Simulation summary

With r²SCAN, we obtain for Fe6BGe2 [No. 189] an energy of formation of -0.10 eV per atom.
Calculations on Ti2Ge [No. 129] with TM (remark: doubtful: it includes the strain energy of another functional's geometry) yield an energy of formation of -0.69 eV per atom.
Calculations on Hf2Ge [No. 140] with r²SCAN yield an energy of formation of -0.72 eV per atom.
Calculations on TiNiSi2 [No. 129] with r2SCAN+rVV10 yield an energy of formation of -0.60 eV per atom.
Calculations on Ni3In4 [No. 12] with MACE-MPA-0 (machine-learned potential) yield an energy of formation of -0.11 eV per atom.
With GGA-PBEsol, we obtain for Ag5Cu [No. 164] an energy of formation of 0.05 eV per atom.
With r²SCAN, we obtain for HfTiS2Se2 [No. 12] (remark: doubtful: it includes the strain energy of another functional's geometry) an energy of formation of -1.54 eV per atom.
Calculations on BaLaAu2Zn2 [No. 164] with AM05 (remark: doubtful: it includes the strain energy of another functional's geometry) yield an energy of formation of -0.50 eV per atom.
Calculations on Ga3Al2P3Sb2 [Imm2] with r2SCAN+SOC (remark: doubtful: it includes the strain energy of another functional's geometry) yield an energy of formation of -0.42 eV per atom.
With GGA-PBEsol, we obtain for LaAg3Al [I4mm] an energy of formation of -0.24 eV per atom.
Calculations on ScInN2 [No. 156] with MACE-MPA-0 (machine-learned potential) yield an energy of formation of -0.84 eV per atom.
With SevenNet-0 (machine-learned potential), we obtain for MgHgS2 [No. 26] an energy of formation of -0.75 eV per atom.
With GGA-PBEsol, we obtain for Hf8SbAs3 [No. 38] an energy of formation of -0.68 eV per atom.
Calculations on Cs4Sn2BrCl3I4 [No. 12] with PET-OMAD-S+D3(BJ) (machine-learned potential) yield an energy of formation of -1.59 eV per atom.
With optB88-vdW, we obtain for a 2D form of GeSSe [No. 25] (1L) an energy of formation of -0.20 eV per atom.
Calculations on Ca3STe2 [No. 194] with PBEsol+D3(BJ) yield an energy of formation of -1.92 eV per atom.
With OFR2, we obtain for Nb3IrPt2 [No. 123] (remark: doubtful: it includes the strain energy of another functional's geometry) an energy of formation of -0.65 eV per atom.
Calculations on Y2Zn2Al [No. 127] with GGA-PBEsol yield an energy of formation of -0.41 eV per atom.
With HSE, we obtain for LiBa4Bi3O12 [Im-3m] an energy of formation of -1.84 eV per atom.
Calculations on Sr2YTaO6 [No. 87] with r²SCAN yield an energy of formation of -3.50 eV per atom.
With SevenNet-0 (machine-learned potential), we obtain for Rh3BSn [No. 127] an energy of formation of -0.48 eV per atom.
With GGA-PBEsol, we obtain for Ba2SrIrO6 [No. 12] an energy of formation of -2.17 eV per atom.
With GGA-PBEsol, we obtain for TaW3Mo2N6 [No. 156] an energy of formation of -0.32 eV per atom.
With PET-OMAD-S (machine-learned potential), we obtain for Sc2LiAl2 [P4/mbm] an energy of formation of -0.22 eV per atom.
Calculations on Rb4OBr2 [I4/mmm] with GGA-PBEsol yield an energy of formation of -1.50 eV per atom.
Calculations on Ag8InGa2 [Cm] with MACE-MPA-0 (machine-learned potential) yield an energy of formation of -0.03 eV per atom.
Calculations on Mo3GaB3 [No. 44] with optPBE-vdW (remark: doubtful: it includes the strain energy of another functional's geometry) yield an energy of formation of -0.23 eV per atom.
Calculations on LaY4Au5 [No. 123] with GGA-PBEsol yield an energy of formation of -0.84 eV per atom.
With GGA-PBEsol, we obtain for VRuTe3 [No. 148] an energy of formation of -0.22 eV per atom.
With TM, we obtain for MnRuCoSi [No. 216] (remark: doubtful: it includes the strain energy of another functional's geometry) an energy of formation of -0.52 eV per atom.
With BLYP, we obtain for Mg4Zn4SeTe7 [Pmm2] an energy of formation of -0.84 eV per atom.
With LAK, we obtain for Cs2NiPdC4N4Br2 [No. 139] (remark: doubtful: it includes the strain energy of another functional's geometry) an energy of formation of -0.55 eV per atom.